First-principles data

| Crystal | Method | Remark | Standard deviation over sites of the Fermi level, counted upwards from the conduction band minimum, at which the ion takes two electrons and parts into a neutral O vacancy and a distant ion (charge +1) [eV] |
|---|---|---|---|
| single F-for-O substitution in an amorphous oxide with cation composition In:Ga:Zn = 5:1:3 | HISS | a learned potential made the glass; not checked against measurements; the sites that gave a value needn't be typical; some of the neutral vacancies are shallow in r2SCAN, and may ionise in a larger cell | 0.29 |
| O-site Cl in amorphous In-Zn mixed oxide ([In]:[Zn] = 2:1) | r²SCAN | a learned potential made the glass; not checked against measurements; the sites that gave a value needn't be typical; some of the neutral vacancies are shallow in r2SCAN, and may ionise in a larger cell | 0.18 |